DFT results

Pd9In2Bi in P4/mmm / DFT-r2SCAN / per-atom electron population of the occupied Bi(6s) states: 1.7 / occupied Bi 6s band center relative to the Fermi level: -11.12 eV / per-atom electron population of the occupied Bi(6p) states: 2.9 / occupied Bi 6p band center relative to the Fermi level: -4.55 eV
La2Ir4Ge3As in P-4m2 / DFT-r2SCAN / per-atom electron population of the occupied Ge(4s) states: 1.4 / occupied Ge 4s band center relative to the Fermi level: -9.46 eV / per-atom electron population of the occupied Ge(4p) states: 2.8 / occupied Ge 4p band center relative to the Fermi level: -4.00 eV / per-atom electron population of the occupied As(4s) states: 1.5 / occupied As 4s band center relative to the Fermi level: -12.10 eV
Sc2Pt2Al3Ge in Cm, monoclinic / DFT-r2SCAN / per-atom electron population of the occupied Sc(3d) states: 1.8 / occupied Sc 3d band center relative to the Fermi level: -2.29 eV / per-atom electron population of the occupied Pt(5d) states: 9.0 / occupied Pt 5d band center relative to the Fermi level: -4.46 eV / per-atom electron population of the occupied Al(3p) states: 2.3 / occupied Al 3p band center relative to the Fermi level: -3.68 eV
C17H17FO2 in P-1, triclinic / r2SCAN+rVV10 / per-atom electron population of the occupied F(2p) states: 5.2 / F 2p-band center vs. VBM (occupied states): -6.10 eV
La4Zn3Al in R-3m, rhombohedral / DFT-r2SCAN / per-atom electron population of the occupied Al(3p) states: 2.1 / occupied Al 3p band center relative to the Fermi level: -1.33 eV
Rb3Li2HgF8 in P-3m1 / DFT-r2SCAN / per-atom electron population of the occupied Rb(4p) states: 6.0 / occupied Rb 4p band center relative to the Fermi level: -7.72 eV / per-atom electron population of the occupied Hg(5d) states: 9.7 / occupied Hg 5d band center relative to the Fermi level: -4.67 eV / per-atom electron population of the occupied F(2p) states: 5.7 / occupied F 2p band center relative to the Fermi level: -1.74 eV
FeSb3(PO4)6 in R3 / r2SCAN+U / per-atom electron population of the occupied Fe(3d) states: 5.5 / Fe 3d-band center vs. VBM (occupied states): -5.21 eV / per-atom electron population of the occupied Sb(5s) states: 0.7 / Sb 5s-band center vs. VBM (occupied states): -10.32 eV / per-atom electron population of the occupied Sb(5p) states: 1.1 / Sb 5p-band center vs. VBM (occupied states): -6.95 eV
Ba3CaSn2 in Ibam, orthorhombic / DFT-r2SCAN / per-atom electron population of the occupied Ba(5p) states: 6.0 / Ba 5p-band center vs. VBM (occupied states): -14.32 eV / per-atom electron population of the occupied Sn(5s) states: 1.7 / Sn 5s-band center vs. VBM (occupied states): -6.44 eV / per-atom electron population of the occupied Sn(5p) states: 4.4 / Sn 5p-band center vs. VBM (occupied states): -1.02 eV
Pb5ZrTi4O15 in Cmm2 / DFT-r2SCAN / per-atom electron population of the occupied Pb(6s) states: 1.8 / Pb 6s-band center vs. VBM (occupied states): -5.63 eV / per-atom electron population of the occupied Pb(6p) states: 0.9 / Pb 6p-band center vs. VBM (occupied states): -3.49 eV / per-atom electron population of the occupied Zr(4d) states: 1.8 / Zr 4d-band center vs. VBM (occupied states): -3.70 eV
Ag2ZnGaS4 in I-4, tetragonal / DFT-r2SCAN / per-atom electron population of the occupied Ga(4p) states: 1.7 / per-atom electron population of the occupied S(3p) states: 4.9 / occupied S 3p band center relative to the Fermi level: -2.79 eV
PdPtAuIn in Pmmm, orthorhombic / DFT-r2SCAN / per-atom electron population of the occupied Pd(4d) states: 9.4 / occupied Pd 4d band center relative to the Fermi level: -2.75 eV / per-atom electron population of the occupied Pt(5d) states: 9.1 / occupied Pt 5d band center relative to the Fermi level: -2.88 eV / per-atom electron population of the occupied Au(5d) states: 9.6 / occupied Au 5d band center relative to the Fermi level: -4.64 eV
Rb6I2BrCl3 in C2/m, monoclinic / r2SCAN+rVV10 / per-atom electron population of the occupied Cl(3p) states: 5.8 / Cl 3p-band center vs. VBM (occupied states): -1.46 eV
MgHg4Se5 in P3m1, trigonal / r2SCAN+rVV10 / per-atom electron population of the occupied Hg(5d) states: 10 / occupied Hg 5d band center relative to the Fermi level: -6.67 eV / per-atom electron population of the occupied Se(4p) states: 5.1 / occupied Se 4p band center relative to the Fermi level: -2.54 eV
Ag3Mo3O9(AsO4) in P-1, triclinic / DFT-r2SCAN / per-atom electron population of the occupied Ag(4d) states: 9.9 / Ag 4d-band center vs. VBM (occupied states): -1.39 eV / per-atom electron population of the occupied Mo(4d) states: 3.4 / Mo 4d-band center vs. VBM (occupied states): -5.18 eV / per-atom electron population of the occupied As(4s) states: 0.5 / As 4s-band center vs. VBM (occupied states): -9.60 eV
AgOCN in P21/m / r2SCAN+rVV10 / per-atom electron population of the occupied Ag(4d) states: 9.8 / Ag 4d-band center vs. VBM (occupied states): -2.47 eV / per-atom electron population of the occupied C(2p) states: 1.8 / C 2p-band center vs. VBM (occupied states): -6.00 eV / per-atom electron population of the occupied O(2p) states: 4.6 / O 2p-band center vs. VBM (occupied states): -5.25 eV
Sc4ZrSb5 in Immm, orthorhombic / r2SCAN+rVV10 / per-atom electron population of the occupied Sc(3d) states: 1.8 / occupied Sc 3d band center relative to the Fermi level: -2.46 eV / per-atom electron population of the occupied Zr(4d) states: 3.0 / occupied Zr 4d band center relative to the Fermi level: -2.77 eV / per-atom electron population of the occupied Sb(5s) states: 1.6 / occupied Sb 5s band center relative to the Fermi level: -9.73 eV
YCo2Al8 in Pbam / DFT-r2SCAN / per-atom electron population of the occupied Y(4d) states: 2.3 / occupied Y 4d band center relative to the Fermi level: -2.91 eV / per-atom electron population of the occupied Co(3d) states: 8.1 / occupied Co 3d band center relative to the Fermi level: -2.20 eV / per-atom electron population of the occupied Al(3p) states: 2.2 / occupied Al 3p band center relative to the Fermi level: -4.11 eV
BaPtGa2 in Cmcm, orthorhombic / DFT-r2SCAN / per-atom electron population of the occupied Ga(4p) states: 2.4 / occupied Ga 4p band center relative to the Fermi level: -2.95 eV
FrK2Ga9 in I-4m2, tetragonal / DFT-r2SCAN / per-atom electron population of the occupied K(3p) states: 6.0 / K 3p-band center vs. VBM (occupied states): -15.73 eV / per-atom electron population of the occupied Ga(4s) states: 1.1 / Ga 4s-band center vs. VBM (occupied states): -6.29 eV / per-atom electron population of the occupied Ga(4p) states: 2.2 / Ga 4p-band center vs. VBM (occupied states): -3.14 eV
HfTi3N2 in P-3m1 / DFT-r2SCAN / per-atom electron population of the occupied Hf(5d) states: 2.8 / occupied Hf 5d band center relative to the Fermi level: -2.25 eV / per-atom electron population of the occupied Ti(3d) states: 2.7 / occupied Ti 3d band center relative to the Fermi level: -1.90 eV / per-atom electron population of the occupied N(2p) states: 4.1 / occupied N 2p band center relative to the Fermi level: -5.24 eV
Y2NpN4 in Pbam, orthorhombic / DFT-r2SCAN / per-atom electron population of the occupied Y(4d) states: 1.5 / Y 4d-band center vs. VBM (occupied states): -2.68 eV / per-atom electron population of the occupied Np(6d) states: 1.9 / Np 6d-band center vs. VBM (occupied states): -3.30 eV / per-atom electron population of the occupied Np(5f) states: 3.8 / Np 5f-band center vs. VBM (occupied states): -1.30 eV
Ni2HfSb in P63/mmc, hexagonal / DFT-r2SCAN / per-atom electron population of the occupied Sb(5p) states: 3.7 / occupied Sb 5p band center relative to the Fermi level: -4.55 eV
HfRh3Si2 in C2/m, monoclinic / DFT-r2SCAN / per-atom electron population of the occupied Hf(5d) states: 2.8 / occupied Hf 5d band center relative to the Fermi level: -2.73 eV / per-atom electron population of the occupied Rh(4d) states: 8.4 / occupied Rh 4d band center relative to the Fermi level: -3.18 eV / per-atom electron population of the occupied Si(3p) states: 2.8 / occupied Si 3p band center relative to the Fermi level: -4.20 eV
Sr2Ir3Sb4 in Fmmm, orthorhombic / DFT-r2SCAN / per-atom electron population of the occupied Ir(5d) states: 8.2 / occupied Ir 5d band center relative to the Fermi level: -3.13 eV / per-atom electron population of the occupied Sb(5s) states: 1.7 / occupied Sb 5s band center relative to the Fermi level: -9.86 eV / per-atom electron population of the occupied Sb(5p) states: 3.6 / occupied Sb 5p band center relative to the Fermi level: -3.73 eV
Ba2AgTeO6 in Fm-3m, cubic / DFT-r2SCAN / per-atom electron population of the occupied Ag(4d) states: 9.4 / occupied Ag 4d band center relative to the Fermi level: -2.97 eV / per-atom electron population of the occupied Ba(5p) states: 5.9 / occupied Ba 5p band center relative to the Fermi level: -10.93 eV / per-atom electron population of the occupied Te(5s) states: 0.7 / occupied Te 5s band center relative to the Fermi level: -9.55 eV
NbCoAl in P-62m, hexagonal / DFT-r2SCAN / per-atom electron population of the occupied Nb(4d) states: 4.4 / occupied Nb 4d band center relative to the Fermi level: -2.67 eV / per-atom electron population of the occupied Co(3d) states: 7.8 / occupied Co 3d band center relative to the Fermi level: -2.32 eV / per-atom electron population of the occupied Al(3p) states: 2.3 / occupied Al 3p band center relative to the Fermi level: -3.41 eV
double perovskite Pr2MgIrO6 / DFT-r2SCAN / per-atom electron population of the occupied Pr(5d) states: 1.2 / Pr 5d-band center vs. VBM (occupied states): -4.31 eV / per-atom electron population of the occupied Ir(5d) states: 6.7 / Ir 5d-band center vs. VBM (occupied states): -3.56 eV / per-atom electron population of the occupied O(2p) states: 5.0 / O 2p-band center vs. VBM (occupied states): -3.90 eV
Y2FeAl3 in P63/mmc, hexagonal / DFT-r2SCAN / per-atom electron population of the occupied Y(4d) states: 2.2 / occupied Y 4d band center relative to the Fermi level: -1.98 eV / per-atom electron population of the occupied Fe(3d) states: 6.6 / occupied Fe 3d band center relative to the Fermi level: -2.61 eV / per-atom electron population of the occupied Al(3p) states: 2.4 / occupied Al 3p band center relative to the Fermi level: -2.84 eV
MgTiAg2 in Fm-3m, cubic / DFT-r2SCAN / per-atom electron population of the occupied Ti(3d) states: 3.1 / occupied Ti 3d band center relative to the Fermi level: -1.24 eV / per-atom electron population of the occupied Ag(4d) states: 9.8 / occupied Ag 4d band center relative to the Fermi level: -5.31 eV
Ba8Rh3Se in R-3m, rhombohedral / r2SCAN+rVV10 / per-atom electron population of the occupied Ba(5p) states: 6.0 / occupied Ba 5p band center relative to the Fermi level: -13.99 eV / per-atom electron population of the occupied Rh(4d) states: 9.1 / occupied Rh 4d band center relative to the Fermi level: -1.70 eV / per-atom electron population of the occupied Se(4p) states: 5.4 / occupied Se 4p band center relative to the Fermi level: -3.45 eV
Zr6Fe2Ir in Immm, orthorhombic / DFT-r2SCAN / per-atom electron population of the occupied Zr(4d) states: 3.1 / occupied Zr 4d band center relative to the Fermi level: -1.98 eV / per-atom electron population of the occupied Fe(3d) states: 6.9 / occupied Fe 3d band center relative to the Fermi level: -1.96 eV / per-atom electron population of the occupied Ir(5d) states: 7.9 / occupied Ir 5d band center relative to the Fermi level: -3.23 eV
Bi4Ru2O11 in P-1, triclinic / DFT-r2SCAN / per-atom electron population of the occupied O(2p) states: 4.9 / O 2p-band center vs. VBM (occupied states): -3.45 eV